Simulation summary

When CH3O(ads) on Ir(211) is calculated with rev-vdW-DF2, the minimum adsorbate–surface O–Ir distance is 2.09 angstrom, the C–H bond length in the adsorbate is 1.10 angstrom and the C–O bond length in the adsorbate is 1.44 angstrom.